First-principles data

At the LDA level, As_Ga^{0} (site 1 of 4) in In3Ga4AsSb6 (space group P1, no. 1) (28-atom cell, chemical potentials of the pure elements) (remark: doubtful: it includes the strain energy of another functional's geometry) shows a formation enthalpy of 1.3 eV.

According to mBEEF, V_Nb^{0} in Ta3NbC2N2 (space group P3m1, no. 156) (32-atom cell, chemical potentials of the pure elements) (remark: doubtful: it includes the strain energy of another functional's geometry) has a formation enthalpy of 2.7 eV.

According to LDA, V_Te^{0} (site 4 of 4) in Cu3Ga3Se2Te4 (space group Cc, no. 9) (24-atom cell, chemical potentials of the pure elements) (remark: doubtful: it includes the strain energy of another functional's geometry) has a formation enthalpy of 2.6 eV.

At the r2SCAN level, a neutral In-on-Al antisite (site 2 of 3) in In2Ga3Al3Sb8 (space group P1) (32-atom cell, from the pure elements) shows a formation enthalpy of 0.1 eV.

At the r2SCAN+D4 level, V_H^{0} in tetragonal antiperovskite Li2HOCl (40-atom cell, chemical potentials of the pure elements) (remark: doubtful: it includes the strain energy of another functional's geometry) shows a formation enthalpy of 2.7 eV.

According to WC, V_Se^{0} (site 5 of 8) in HgZn7Se8 (space group Pm, no. 6) (32-atom cell, chemical potentials of the pure elements) (remark: doubtful: it includes the strain energy of another functional's geometry) has a formation enthalpy of 3.1 eV.

At the HSE06 level, V_Mo^{0} (site 3 of 5) in Mo12PtSi3 (space group Pmmm, no. 47) (32-atom cell, chemical potentials of the pure elements) (remark: doubtful: it includes the strain energy of another functional's geometry) shows a formation enthalpy of 3.3 eV.

According to r2SCAN, a neutral Co vacancy (next to 8 Co and 4 Pd) in Co3Pd (space group P4/mmm) (32-atom cell, Co-rich) has a formation enthalpy of 1.5 eV.

According to OFR2, a neutral Sb-on-As antisite in PtSbAs (space group P213) (48-atom cell, from the pure elements) (remark: doubtful: it includes the strain energy of another functional's geometry) has a formation enthalpy of 0.2 eV.

According to BEEF-vdW, V_Lu^{0} (8-fold site) in Lu5Tl3 (space group P63/mcm, no. 193) (32-atom simulation cell, Tl-rich chemical potentials) (remark: doubtful: it includes the strain energy of another functional's geometry) has a formation enthalpy of 1.5 eV.

At the HSE06 level, Sn_i^{0} in TiVSn2S8 (space group C2/m, no. 12) (24-atom cell, chemical potentials of the pure elements) (remark: doubtful: it includes the strain energy of another functional's geometry) shows a formation enthalpy of -1.2 eV.

At the r2SCAN level, V_Cu^{0} in Cu2Cr3SbS8 (space group R-3m, no. 166) (28-atom cell, chemical potentials of the pure elements) shows a formation enthalpy of 1.3 eV.

At the AM05 level, a neutral Pd vacancy (4-fold site) in Y2Pd3AgAl4 (space group P-4m2) (30-atom cell, from the pure elements) (remark: doubtful: it includes the strain energy of another functional's geometry) shows a formation enthalpy of 2.4 eV.

According to r2SCAN+rVV10, Nb_W^{0} in Ta2NbWC2 (space group P3m1, no. 156) (24-atom cell, chemical potentials of the pure elements) has a formation enthalpy of -0.9 eV.

According to r2SCAN, V_Cd^{0} in a sheet of cadmium(II) chloride (36-atom simulation cell, Cl-rich chemical potentials) has a formation enthalpy of 2.6 eV.

According to N12, Ni_Co^{0} (next to 4 Co, 2 Ir and 6 Ni) in IrCo6Ni5 (space group Cmmm, no. 65) (36-atom cell, chemical potentials of the pure elements) (remark: doubtful: it includes the strain energy of another functional's geometry) has a formation enthalpy of 0.0 eV.

According to HSE06, V_Ge^{0} (site 2 of 4) in Sn3Ge2 (space group C2, no. 5) (30-atom simulation cell, Ge-rich chemical potentials) (remark: doubtful: it includes the strain energy of another functional's geometry) has a formation enthalpy of 2.2 eV.

At the HSE06 level, V_As^{0} (site 3 of 4) in In3Ga2As4Sb (space group Cm, no. 8) (30-atom cell, chemical potentials of the pure elements) (remark: doubtful: it includes the strain energy of another functional's geometry) shows a formation enthalpy of 3.1 eV.

According to r2SCAN+SOC, a neutral H interstitial in YScSe2 (space group R3m) (28-atom cell, from the pure elements) (remark: doubtful: it includes the strain energy of another functional's geometry) has a formation enthalpy of -0.7 eV.

According to HSE06, V_Cu^{0} (6-fold site) in MgCu5 (space group F-43m, no. 216) (48-atom simulation cell, Cu-rich chemical potentials) (remark: doubtful: it includes the strain energy of another functional's geometry) has a formation enthalpy of 0.6 eV.

At the r2SCAN+rVV10 level, V_Te^{0} (site 6 of 6) in Cd7STe6 (space group R3m, no. 160) (42-atom cell, chemical potentials of the pure elements) shows a formation enthalpy of 2.7 eV.

At the rVV10 level, Sn_S^{0} (site 2 of 6) in HfSnS3Te (space group Cm, no. 8) (24-atom cell, chemical potentials of the pure elements) shows a formation enthalpy of 1.1 eV.

According to r2SCAN, V_Ge^{0} (site 12 of 13) in SnGe13 (space group R3m, no. 160) (42-atom simulation cell, Sn-rich chemical potentials) (remark: doubtful) has a formation enthalpy of 2.6 eV.

At the HSE06 level, V_N^{0} (site 1 of 3) in In5N3P2 (space group R3m, no. 160) (30-atom cell, chemical potentials of the pure elements) (remark: doubtful: it includes the strain energy of another functional's geometry) shows a formation enthalpy of 1.2 eV.

According to MACE-MPA-0 (machine-learned potential), a neutral N vacancy (next to 4 Ga) in Ga4AlN2As3 (space group R3m) (30-atom cell, from the pure elements) has a formation enthalpy of 0.9 eV.

According to PBEsol, a neutral Ni vacancy (site 2 of 2) in CoNi2CuAl4 (space group P4mm) (32-atom cell, from the pure elements) has a formation enthalpy of 1.2 eV.

According to PET-OMat-S (machine-learned potential), Mn_Pt^{0} (5-fold site) in Ba2MnPt3Sn4 (space group P-4m2, no. 115) (30-atom cell, chemical potentials of the pure elements) has a formation enthalpy of 1.9 eV.

According to optB86b-vdW, V_S^{0} (next to 3 Ta) in TaSn3S2Se6 (space group P3m1, no. 156) (36-atom cell, chemical potentials of the pure elements) (remark: doubtful: it includes the strain energy of another functional's geometry) has a formation enthalpy of 2.9 eV.

According to HSE06, a neutral La vacancy (site 3 of 3) in La4Sb3O4 (space group C2) (33-atom cell, from the pure elements) (remark: doubtful: it includes the strain energy of another functional's geometry) has a formation enthalpy of 6.8 eV.

According to r2SCAN+D3(BJ), V_Ta^{0} in Ta2ReS5Se (space group Cm, no. 8) (36-atom cell, chemical potentials of the pure elements) has a formation enthalpy of 7.2 eV.

According to PBEsol, Mg_In^{0} (site 2 of 5) in MgLa3In12 (space group P4/mmm, no. 123) (32-atom cell, chemical potentials of the pure elements) has a formation enthalpy of -0.1 eV.

At the PET-OMAD-S (machine-learned potential) level, V_Nb^{0} in NbWS3Se (space group Pm, no. 6) (36-atom cell, chemical potentials of the pure elements) (remark: doubtful: it includes the strain energy of another functional's geometry) shows a formation enthalpy of 7.0 eV.